- Cu3Sn2V3 (space group P-6m2): DFT (PBEsol) (remark: doubtful: it includes the strain energy of another functional's geometry) enthalpy of formation 0.1 eV atom⁻¹
- BN, 2D sheet: PET-MAD-S 1.6 (machine-learned potential) (remark: without LO-TO splitting) highest-frequency Γ mode without LO–TO splitting 1231 cm⁻¹